First-principles data

Within PBE0-D3(BJ)/SMD//B3LYP-D4, Si–N bond cleavage in water of the SiON model cluster Si(OSiH<sub>3</sub>)<sub>2</sub>(NH<sub>2</sub>)–NHSiH<sub>3</sub> by HF with added HCl (3 further explicit waters, etchant at 1 mol/L, its parts already together, associative path) (remark: this method missed its lab check; the change with temperature is unreliable; probably overstates the barrier, as another protonated group would leave first; another path, with a much lower barrier, may be taken instead; ωB97M-V's Si-N barriers are far below those from measured etch rates) is found to have a log10 of the Eyring rate per bond in s⁻¹ (80 °C, 1 mol/L of preassociated etchant) of 8.4.

Within r²SCAN-D4/SMD//B3LYP-D4, the breaking of the Sc-N bond in a cluster model of ScN, ScF<sub>2</sub>(H<sub>2</sub>O)-NHSc(OH)<sub>2</sub>(H<sub>2</sub>O), on reaction with HCl in the aqueous phase (3 further explicit waters, etchant at 1 mol/L, its parts already together, a path on which the metal first binds the new group) (remark: this method missed its lab check; the change with temperature is unreliable; the metal has fewer neighbors than in many solids, so may react far more easily than its film; the metal may hold too few waters; ωB97M-V's barriers on metals are below measured ones; forms with a further bridge, which can be much lower, were left out) is found to have a log10 of the Eyring rate per bond in s⁻¹ (80 °C, 1 mol/L of preassociated etchant) of 5.7.

hydrolytic Si–N scission by the acid H<sub>3</sub>O⁺(aq) in a Si(OH)<sub>3</sub>-NHSiH<sub>3</sub> cluster representing silicon nitride (4 further explicit waters, etchant at 1 mol/L, associative path) was studied in ωB97M-V/C-PCM//B3LYP-D4 (remark: this method missed its lab check; the change with temperature is unreliable; ωB97M-V's Si-N barriers are far below those from measured etch rates), where its log10 of the Eyring rate per bond in s⁻¹ (80 °C, 1 mol/L of etchant) equals 6.2 and its log10 of the Eyring rate per bond in s⁻¹ (160 °C, 1 mol/L of etchant) equals 5.4.

the aqueous cleavage of the Si-Ge bond of SiF3-Ge(SiH3)3 (a cluster model of SiGe) by HF2⁻ (3 further explicit waters, etchant at 1 mol/L, associative path) was studied in r²SCAN-D4/SMD//B3LYP-D4 (remark: this method missed its lab check; the change with temperature is unreliable; the vibrations don't confirm a saddle; ωB97M-V's barriers for Ge and SiGe are far above those from measured etch rates), where its log10 of the Eyring rate per bond in s⁻¹ (80 °C, 1 mol/L of etchant) equals 8.4.